Q: What does transition-state theory on RPBE//r2SCAN+rVV10 give for the etch step (*N)2(*NH)Si(NH2) + HI(g) → (*N)2(*NH)SiI + NH3(g) (HI replacing NH2) on β-Si3N4(0001) with a NH2 coverage of 6.0 nm⁻² and a NH coverage of 6.0 nm⁻² (cell area 1.50 nm²) (remark: r2SCAN+rVV10 missed its lab check on barriers; a higher saddle may lie on the way; the saddle covers only a later part of the step; the saddle may be that of another motion)?
A: The log10 of the reaction rate per free site (s⁻¹) from the gas at 1 Torr and 25 °C is -17.8, the log10 of the reaction rate per free site (s⁻¹) from the gas at 1 Torr and 250 °C is -8.8, the log10 of the reaction rate per free site (s⁻¹) from the gas at 1 Torr and 600 °C is -3.9, the log10 k_forward (s⁻¹) from the initial state, 25 °C is -17.5, the log10 k_forward (s⁻¹) from the initial state, 250 °C is -4.0 and the log10 k_forward (s⁻¹) from the initial state, 600 °C is 3.2.

Q: What does B2GP-PLYP-D3(BJ)//ωB97X-D3(BJ) give for the gas-phase dissociation Rh(OAc)2 → Rh(OAc) + OAc (remark: not checked against measurements)?
A: The bond cleavage energy at 0 K is 3.97 eV.

Task: estimate the r2SCAN+rVV10 result for RuO4 adsorbed on amorphous InGaZnO4 with 6.9 OH per nm² (coverage 0.86 per nm², intact) (remark: one small patch, and a learned potential made the glass; the surface is metastable, as it has a lower form).
Answer: shortest bond from adsorbate Ru to surface O 2.38 Å, shortest hydrogen bond donated by surface O-H groups, H···O distance 1.82 Å and largest adsorption-induced change in Ru-O bond length 0.024 Å

Q: What does r2SCAN+rVV10 give for the band of the rock of CH3 bonded to C (mixed with the rock of CH2 bonded to two C; rock of CH2 bonded to C and Si; the lower in wavenumber of 2 such; one mode per cell) at the reacting site after the step Si-H* + Si(nPr)(OMe)3 → Si-Si(nPr)(OMe)2* + MeOH on Si(100)-(2×1) with the dangling bond of each dimer atom saturated by H (simulation cell of 1.2 nm²) (remark: the product may have lower forms)?
A: The fraction of the band's vibrational character from the assigned motion is 24 %.

Task: estimate the optB88-vdW//rev-vdW-DF2 result for the surface reaction Al(CH3)3(ads) + TaF5(ads) → Al(CH3)3F(ads) + TaF4(ads) on Al-terminated Al3Ta(110) (remark: this method puts whole depositions too far uphill).
Answer: ΔEr (each adsorbed species calculated separately) -0.23 eV

Task: estimate the r2SCAN on r2SCAN+rVV10 geometries result for a free-standing (110) slab of monoclinic (P21/c) HfO2 with 8 cation layers (with 3 adsorbed HCl per face in a 38 Å² surface unit cell) (remark: not checked against measurements).
Answer: specific surface energy (mean of both faces, relative to the crystal and free HCl at 0 K) -0.15 J/m², total energy referenced to the bulk monoclinic (P21/c) crystal and isolated HCl molecules at T = 0 K -43.0 meV per cation and [E(slab + n HCl) − E(bare slab) − n E(HCl)]/n -1.425 eV

Q: What does B2GP-PLYP-D3(BJ)//ωB97X-D3(BJ) give for gaseous SnF2Cl2 (name: dichlorodifluorotin) (remark: not checked against measurements)?
A: The vertical ionization energy is 12.63 eV, the adiabatic ionization energy is 11.95 eV, the E(neutral) − E(anion) with both at the neutral equilibrium geometry is 1.36 eV, the EA_adiab is 2.56 eV and the vertical electron detachment energy of the anion is 3.86 eV.

Q: What does rev-vdW-DF2//r2SCAN+rVV10 give for the reaction SiCl2(g) + H* → SiHCl2* (insertion in a surface bond) at a surface Sn atom next to Ge on H-covered Ge(001)-2×1 (2.56 nm² cell) (remark: not checked against measurements)?
A: The E_ads before reaction (negative = bound) is -0.72 eV and the ΔE_rxn from the separated reactants to the product is -1.90 eV.